When In-site Hg in InAl<sub>3</sub>AsSb<sub>3</sub> [R3m] (1 out of 4) is calculated with r²SCAN (remark: doubtful: the moment doesn't fit the electron count, so bands are partly filled on this k-mesh), the total magnetization of the cell is 0.562 μ_B and the maximum local spin moment is 0.071 μ_B.